H-covered Ge(111) with one adatom bound to each topmost Ge, etch step (*Ge)SiH2Cl + H2O(g) → *GeH + SiH2Cl(OH)(g) (H2O breaking the last Si-Ge back bond), 1.25 nm² slab model by rev-vdW-DF2//r2SCAN+rVV10 (remark: not checked against measurements) -> adsorption energy E_ads before reaction (negative = exothermic) -0.18 eV, ΔE_rxn with reactants and products at infinite separation -0.43 eV, reaction energy ΔEr (free reactants to adsorbed products, desorption excluded) -0.65 eV, E_des of the gaseous product 0.22 eV
the reaction NHNH* → NHN* + H* on Rh(100) by harmonic transition-state theory on RPBE//rev-vdW-DF2 -> log₁₀ of the forward rate constant kf (s⁻¹) at 200 °C 3.0, log₁₀ of the forward rate constant kf (s⁻¹) at 300 °C 4.8, log₁₀ of the forward rate constant kf (s⁻¹) at 400 °C 6.2, base-10 logarithm of the per-site reverse rate constant in s⁻¹ at 300 °C and unit coverages 4.0, common logarithm of the reaction probability per molecule striking the surface from the gas at 300 °C 0.0
zincblende Si0.5Ge0.5 [F-43m, cubic], substitutional nickel on the silicon site, an ordered alloy, charge +1, spin 1/2, about C3v symmetry, nucleus: Si with 4 Ge at 2.40 to 2.41 Å, 3.91 Å from the atom with the most spin, mean of 3 alike by r2SCAN on HSE06 geometries (remark: sensitive to the k-mesh) -> net unpaired spin inside the atomic Voronoi polyhedron 0.018 electrons
indium monophosphide, phosphorus-on-indium antisite defect, N↑ − N↓ equivalent to 1 μB at q = +1 and 0 μB at q = 0, higher-lying local minimum at q = 0 by HISS + one-dimensional multiphonon theory with HSE06 coupling (remark: from an extrapolated curve; such values missed their lab check badly, and real capture can be far faster) -> direct multiphonon electron capture cross-section at 300 K, charge state +1 2.3e-13 cm²
elemental silicon, substitutional bismuth dopant paired with a substitutional bismuth dopant, total magnetic moment 1 μB for q = +1 and 0 μB for q = 0 by HSE06 (remark: one charge is never the lowest (negative U); it has rearranged away from the named sites; the pair isn't bound at some charges; such energies were too low in their lab check) -> Franck-Condon photoionization energy for electron release from charge 0 0.69 eV, vertical photoluminescence energy for hole capture at charge 0 0.45 eV
tetragonal (P42/nmc) HfO2 with La on 12.5% of the cation sites and compensating vacancies on 3.12% of the O sites, with the dopants filling adjacent cation planes in turn, normal to the polar phase's a axis, stress-free, Hf28La4O62 cell by HSE06 on r2SCAN+rVV10 geometries (remark: not checked against measurements; the tetragonal cell is distorted, and is tetragonal only on average) -> shift of the highest occupied level from its position in the polar Pca2_1 phase, using anion alignment -0.07 eV, ΔE_CBM vs polar Pca21 phase (anion alignment) 0.44 eV
ZnInGaO4 [R3m], Na on Ga's site, ordered model, charge -2, no free-carrier scattering, 1e20 defects/cm³ by HSE06 (partly with r2SCAN force constants) + T-matrix and Boltzmann transport (remark: the same calculation in r2SCAN missed its lab check on dopants that give free carriers; the defect's scattering is probably a little low; the real, disordered material conducts heat much less well) -> c-axis lattice thermal conductivity κL at 300 K 15.7 W/mK
the reaction SiF* → F* + Si* on Si-terminated tetragonal WSi2(112) precovered with 4.8 Cl per nm², 1.24 nm² cell by harmonic transition-state theory on r2SCAN+rVV10//rev-vdW-DF2 (remark: the same calculation in rev-vdW-DF2 missed its lab check on clean surfaces' barriers; the surface itself rearranges; the layer rearranges into a higher form than its reference, and a lower one may exist) -> base-10 logarithm of the per-site reverse rate constant in s⁻¹ at 300 °C and unit coverages -0.7
AlN(0001), with three F for every four top Al atoms, surface Al atom (bonded to 3 N, and to N of the adsorbate; 1.7 Å below the adsorbate-free surface's top heavy atom) beside intact adsorbed HNMe2, coverage 1.00 per nm² by r2SCAN+rVV10 (remark: the slab has an unscreened polarization field; a bond of the surface opens) -> minimum Al–N bond length 1.89 Å, longest Al–N bond length 1.90 Å, r(Al_surf–N_ads) 2.00 Å
a-In–Ga–Zn–O with cation ratio In:Ga:Zn = 4:2:3, O atom (bonded to 1 In, 1 Ga and 1 Zn; 2.85 Å from the defect) at an O vacancy (charge 0; the missing O was bonded to 1 In, 1 Ga and 2 Zn; nearest metals Ga at 1.5 Å, Zn at 1.7 Å, Zn at 2.1 Å, In at 2.4 Å and Zn at 3.4 Å) by r2SCAN (remark: not checked against measurements; a learned potential made the glass; with the core hole its sign may differ) -> initial-state contribution to the O 1s binding energy shift from the average over O atoms in the defect-free film 0.07 eV, defect-induced initial-state shift in the O 1s binding energy of the same atom -0.20 eV
decomposition of surface-bound CH3OH to surface-bound CH2OH and H on Mo(321) with 10.8 coadsorbed F atoms per nm², lateral cell area: 1.11 nm² by RPBE//rev-vdW-DF2 -> reverse Ea relative to isolated adsorbed products 0.60 eV, ETS − E(gas-phase reactant) 1.52 eV, ΔETS relative to the clean surface (gas-phase reference for both) 1.14 eV
the reaction Ru(Me-amd)2* → Ru(Me-amd)* + Me-amd* on Al/Ru-terminated RuAl(110), Me-amd: N,N'-dimethylacetamidinate by rev-vdW-DF2 (remark: the barrier may be far too high, as the path may not begin at the reactant's lowest pose) -> dTS(Ru-N), breaking bond 3.10 Å, TS imaginary mode frequency with a frozen slab (absolute value) 61 cm^-1, net Bader charge on the adsorbate in the activated complex -1.45 e, change in forward activation energy on including zero-point energy -0.03 eV
BiSbTe3 [P2/m, monoclinic], substitutional molybdenum on the antimony site, ordered alloy by r2SCAN+rVV10 (remark: the spin is unsure) -> unpaired-electron count n_unp at a net charge of 0 3, Mo local moment for q = 0 (PAW sphere) 2.49 μ_B
nickel [Fm-3m, cubic], (001)[110] shear loading, all other σij = 0 by PBEsol (remark: past the first instability in PBEsol) -> true shear stress τ at γ = 17.5% 18.2 GPa, true shear stress τ at γ = 21% 19.1 GPa, true shear stress τ at γ = 24.5% 18.9 GPa, true shear stress τ at γ = 28% 17.8 GPa
ordered Hf0.5Zr0.5O2 [Pc, monoclinic], substitutional tantalum on the hafnium site paired with substitutional gallium on the hafnium site, polar orthorhombic phase, Hf and Zr in alternate (001) planes, charge -1, spin 1/2, about C1 symmetry, nucleus: Ta with 7 O at 1.98 to 2.33 Å, part of the defect and with the most spin by DD-PBE0 on HSE06 geometries -> net unpaired spin inside the atomic Voronoi polyhedron 0.680 electrons
alpha-Al2O3 [R-3c], interstitial Mo, charge +2, spin 1, about S6 symmetry, nucleus: Al with 6 O at 1.79 to 2.13 Å, 2.3 Å from the atom with the most spin, mean of 2 alike by PBEsol on HSE06 geometries (remark: the isotropic part lacks core polarization) -> a_iso(²⁷Al) -19.1 MHz, b(²⁷Al) = (A∥ − A_iso)/2 0.56 MHz
hexagonal WSe2 (2H, P63/mmc) with 6.25% Cl occupancy of the Se site (2.0×10²¹ Cl atoms/cm³), bulk layered host at its undoped r2SCAN+rVV10 lattice constants, regularly spaced neutral dopants, without spin-orbit effects by HSE06 on r2SCAN+rVV10 geometries (remark: not checked against measurements) -> rigid-band EF − E_CBM of the pure host at equal electron concentration 0.310 eV, rigid-band density of states at the Fermi level of the undoped host at the same electron concentration 1.4e+22 per eV per cm³
molybdenum monophosphide [P-6m2, hexagonal], interstitial boron atom, B at its preferred site, with 3 P and 6 Mo in its coordination shell by r2SCAN -> partial charge on boron from Bader analysis -0.24 e, volume of the B atom's Bader basin 7.2 Å3
monolayer boron phosphide on a polar monolayer of α-In2Se3-type Ga2S3, 2×2 on √3×√3 cells, rotated by 30°, the polar layer strained to fit, the polar layer's dipole away from boron phosphide, which lies on its sixfold side by optB86b-vdW (remark: not checked against measurements; rough, as the gap is nearly or fully closed) -> valence band edge of boron phosphide relative to the vacuum below the polar layer -4.281 eV
interface model of monoclinic HfO2(001) on a-SiO2, Hf atom (bonded to 6 O at 2.02 to 2.24 Å; 2.1 Å from the defect's centre; 4.0 Å into the monoclinic HfO2 from the interface) at an O vacancy (charge -1; spin moment 1 μB; 2.5 Å into the monoclinic HfO2 from the interface) in a stack by HSE06 ΔSCF (remark: atoms' shifts narrowly missed their lab check; one small model of the interface; the mean of any spin-split line; includes a move of the unpaired electrons, which photoemission may not show; the frozen core made Hf's shifts 21% too large in test molecules) -> ΔEB(Hf 4f) relative to the same atom in the defect-free system -1.69 eV
Ni2Al3 [P-3m1], Ir on Ni's site by optB86b-vdW on r2SCAN geometries (remark: not checked against measurements) -> Ir impurity formation energy, referenced to bulk Ir and bulk Ni -0.36 eV
Al3Hf [I4/mmm, tetragonal], freestanding 1.17-nm-thick (112)-oriented thin film, D022 structure, 5 atomic planes, 300 K, transport direction [1-10] by PBEsol + non-self-consistent spin-orbit coupling on rescaled r2SCAN geometries (remark: not checked against measurements) -> ballistic conductance per unit width at E − EF = -0.2 eV 4.86 G₀/nm, ballistic conductance per unit width at E − EF = -0.1 eV 4.43 G₀/nm, ballistic conductance per unit width at E − EF = +0.1 eV 5.42 G₀/nm, ballistic conductance per unit width at E − EF = +0.2 eV 5.13 G₀/nm
α-quartz silicon(IV) oxide, substitutional sulfur on the oxygen site paired with substitutional boron on the silicon site, charge 0, spin 1/2, about C1 symmetry, nucleus: O with 2 Si at 1.61 to 1.62 Å, 2.93 Å from the atom with the most spin by HSE06 -> ¹⁷O isotropic hyperfine coupling constant -8.35 MHz, ¹⁷O anisotropic hfi parameter (A∥ − a)/2 -4.74 MHz, eQV_zz/h at the ¹⁷O nucleus -5.01 MHz, η 0.19, net unpaired spin inside the atomic Voronoi polyhedron 0.028 electrons, local s-channel spin population (PAW-sphere projection) 0.001 electrons
first intermediate in the aqueous cleavage of the Si-Si bond of SiF2-Si on an edge of a ten-atom cage cut from silicon and capped with H, as on a (100) face (a cluster model of silicon) by acid hydrolysis with H3O⁺, 3 further explicit waters, etchant at 1 mol/L, associative path; at this point: adduct by B3LYP-D4/C-PCM -> silicon–silicon separation along the bond to the leaving group 2.351 Å, interatomic distance between Si and O in the new bond 2.052 Å, entering group–reaction centre–leaving group bond angle 89 deg